Simulation summary

strained cells' stresses (r2SCAN+rVV10) run on In₂STe₂ (Cc, monoclinic) finished: longitudinal elastic modulus (AMSET input) = 39 GPa
PET-MAD, in a cluster expansion on structures that the potential relaxed and DFT didn't run on N₅ScZr₄ (I4/m, tetragonal), pair: Sc Zr finished: order–disorder transition temperature from an MLIP-based cluster expansion = 130 K, complete disordering temperature (MLIP-based cluster expansion) = 130 K, antisite concentration at 1000 K from a cluster expansion fitted to a machine-learned potential = 80 %, chemical ordering energy from a cluster expansion fitted to a machine-learning potential = 5 meV per atom
HSE06 run on Cu₂SSe₂Sn (Cc, monoclinic) finished: calculated energy gap = 0.34 eV
r2SCAN+rVV10 run on KAuO₂ (potassium aurate) (Pmmm, orthorhombic), (011) slab finished: surface formation energy = 0.46 J/m2
r2SCAN run on CuLaZn (Imma, orthorhombic) finished: shear modulus = 20 GPa, Young's modulus E = 54 GPa
HSE06, intrinsic part, bands filled at 300 K run on BiPt2Te3 (P3m1) finished: HSE06 SHC = 262 ħ/e S/cm, HSE06 spin Hall conductivity with spin polarization parallel to the spin current = 284 ħ/e S/cm
r2SCAN+rVV10 run on Pd₂Sr₃ (R3̄, rhombohedral) finished: degree of current spin polarization (negative when minority-spin dominated) = 0.00 %, RMS Fermi velocity vF,rms = 4.02 10⁵ m/s, lowest plasma frequency ωp along any direction = 2.01 eV, ρλ = 41.6 10⁻¹⁶ Ω m², best-axis ρλ product = 32.2 10⁻¹⁶ Ω m², ρλ figure of merit along the least favorable axis = 48.8 10⁻¹⁶ Ω m²
r2SCAN run on OZn₂Zr₄ (Fd3̄m, cubic) finished: formation energy from the elements = -1.05 eV atom⁻¹
r2SCAN+rVV10 run on NiSc₃Sn₂ (Pnma, orthorhombic), (101) slab finished: WF = 3.48 eV
HSE06+D3 run on BiSeTe (C2/m, monoclinic) (remark: without scattering by electrons) finished: κ_lat (a axis, 300 K, HSE06 BTE) = 0.84 W m-1 K-1, lattice thermal conductivity along the b axis at 300 K from the Boltzmann transport equation with HSE06 = 1.91 W m-1 K-1, BTE-predicted c-direction phonon thermal conductivity κph at 300 K in HSE06 = 3.87 W m-1 K-1, highest principal lattice thermal conductivity at 300 K from the Peierls–Boltzmann equation with the HSE06 hybrid functional = 3.88 W m-1 K-1, isotropic average of κl at 300 K in the absence of isotopic disorder (HSE06 Boltzmann transport calculation) = 2.22 W m-1 K-1
r2SCAN run on A15 GeV₃, (111) slab finished: WF = 3.99 eV
HSE06 run on Ba₂O₅U (C2/c, monoclinic) finished: net magnetic moment μ = 0.00 μB/atom
r2SCAN run on AuRh₂Zr (P4/mmm, tetragonal) finished: degree of current spin polarization (negative when minority-spin dominated) = -19 %, lowest plasma frequency ωp along any direction = 3.99 eV, plasma frequency maximized over polarization directions = 4.39 eV, ρλ = 12.2 10⁻¹⁶ Ω m², best-axis ρλ product = 11.1 10⁻¹⁶ Ω m², ρλ figure of merit along the least favorable axis = 15.5 10⁻¹⁶ Ω m²
r2SCAN run on In₃O₆Sn (R3̄, rhombohedral), (0001) slab finished: WF = 4.02 eV
MPB, on r2SCAN+rVV10 with the gap of HSE06 run on AgGaMg₂S₄ (I4̄2m, tetragonal) finished: minimum waveguide pitch (two guides, λ = 1310 nm) = 1761 nm
r2SCAN run on Ca₃O₇Zr₂ (I4/mmm, tetragonal), (001) slab (remark: perhaps lowered by a distortion) finished: surface formation energy = 0.76 J/m2
r2SCANh run on K₄LiNb₅O₁₅ (Pm, monoclinic) finished: V/N = 12.8 Å3/atom
r2SCAN run on ordered FeGe₀.₅Si₀.₅ (P4/mmm, tetragonal) finished: calculated density = 8.08 g cm⁻³, energy above the lowest-energy combination of other phases = 231 meV per atom, cohesive energy (E_coh) = 4.42 eV atom⁻¹, DOS at EF = 0.11 per eV per atom
r2SCAN+U run on MnFeSiO4 (Pnma), temperature: 300 finished: Γ_4ph/Γ_total of heat-carrying phonons at 300 K (r2SCAN+U, BTE) = 9.7 %, mean free path at which the normalized cumulative κph reaches 0.5 at 300 K in r²SCAN+U BTE calculations = 14.6 nm
r2SCAN run on Li2BaGeTe4 (I-42m) finished: calculated density = 4.69 g cm⁻³, energy above the lowest-energy combination of other phases = -9 meV per atom, cohesive energy (E_coh) = 3.30 eV atom⁻¹
r2SCAN run on MnP-type nickel monosilicide (Pnma, orthorhombic) finished: energy width of the hyperbolic regime = 0.00 eV, metric chroma (C*) = 5, CIE L* = 77, CIE a* = -4, CIE b* = 4, lowest of the three principal plasma energies = 4.96 eV
Ziman's formula (on r2SCAN's electron-phonon coupling, with PBEsol's spin-orbit correction) run on PdScSn (P6̄2c, hexagonal) finished: phonon-limited TCR at 300 K = 0.348 % per K
the Bethe-Salpeter equation for an X-ray absorption spectrum (on r2SCAN's bands) run on AlIn₂N₃ (Cmc2₁, orthorhombic) (remark: at one of N's 2 sites) finished: Bethe–Salpeter N 1s photoabsorption cross section at the lowest-energy peak = 2.28 Mb
r2SCAN+rVV10 run on Nb₂PdSe₆ (C2/m, monoclinic) finished: V/N = 22.2 Å3/atom
r2SCAN, at 300 K with vibrations run on GaN₂Ti₃ (P6₃/mmc, hexagonal) finished: vibrationally corrected r²SCAN volume at 300 K = 11.88 Å3/atom
PBEsol+DMFT at 600 K, paramagnetic run on AlCa₂FeO₃P (P4/nmm, tetragonal), double counting: following, kelvin: 600 finished: Eg (DMFT, paramagnetic) = 0.0 eV, mass renormalisation factor within DMFT = 1.75, linear specific-heat coefficient γ (DMFT, per f.u.) = 7.2 mJ/(mol K²), largest long-lived local moment along one axis in paramagnetic DMFT = 0.57 Bohr magnetons, largest instantaneous local magnetic moment along one axis from DMFT = 1.87 Bohr magnetons
HSEsol run on Ga₂O₆Sr₃ (R3̄, rhombohedral) finished: calculated minimum vertical gap between the valence and conduction bands = 4.46 eV, calculated density = 4.77 g cm⁻³, energy above the lowest-energy combination of other phases = 47 meV per atom
HSE06 run on BaMgO2 (P3121) finished: formation energy from the elements = -2.63 eV atom⁻¹
Boltzmann equation in r2SCAN, with Lu's mass set to 44 run on Lu₂Sn₂O₇ (lutetium stannate) (Fd3̄m, cubic), temperature: 300, mass of: Lu, mass: 44.0 finished: average lattice thermal conductivity at 300 K (BTE, r2SCAN) with the atomic mass of one element changed = 4.07 W m-1 K-1, phonon thermal conductivity κph in the highest-κ direction at 300 K, from the Boltzmann equation with r2SCAN and a modified mass for one element = 4.07 W m-1 K-1, κ_lat along the lowest-conductivity axis (T = 300 K, BTE, r²SCAN, mass of one atomic species changed) = 4.07 W m-1 K-1, κL,max/κL,min at 300 K (r²SCAN, BTE, mass of one element modified) = 1.00, isotopically pure average lattice thermal conductivity at 300 K (r2SCAN, BTE, one element's mass changed) = 4.08 W m-1 K-1, mean relative phonon linewidth at 300 K (BTE, r2SCAN, one element's mass changed) = 5.74 %
Meep, on r2SCAN+rVV10 run on Ba₅Bi₃O (Pnma, orthorhombic), gap: HSE06, wavelength: 248, period: 100, width: 30, height: 150 finished: polarization extinction ratio (PER) of the wire grid at 248 nm = 20.6 dB, transmission of the wire grid at 248 nm = 43 %
r2SCAN+U run on Gd₃O₁₆V₄Y (C222, orthorhombic) finished: shear modulus = 50 GPa, Young's modulus E = 133 GPa
r2SCAN, Reuss's bound at 300 K run on Ga₆MoO₁₂ (R3̄, rhombohedral) finished: BR (300 K, r2SCAN) = 211.6 GPa